Simulation summary

1. In10Al2AsPSb10 [P1]: LDA mean atomic volume 31.5 Å3/atom